Computed values

Task: estimate the PBEsol result for Cu2SiO3 in Imm2, no. 44.
Answer: lowest zone-centre optic mode frequency (negative when imaginary) -88.60 1/cm

Q: What does PBEsol give for In5GaAsPSb4 in Cm, no. 8?
A: The polycrystalline longitudinal sound velocity is 3.802 km s⁻¹, the v_t (polycrystal) is 2.072 km s⁻¹ and the θ_D from the mean sound velocity is 219.5 K.

Q: What does HSE06+BSE give for KTaO3 in R-3, no. 148?
A: The E_B of the lowest-lying direct exciton is 1.478 eV, the energy of the lowest optically active exciton is 4.874 eV and the n_BSE(589 nm) is 1.971.
Experimentally, KTaO3 (cubic, Pm-3m) has a refractive index of 2.24 (single crystal, at 623 nm).

Q: What does SCAN give for BaAuZn2 in R-3m (remark: doubtful: it includes the strain energy of another functional's geometry)?
A: The enthalpy of formation is -0.49 eV atom⁻¹.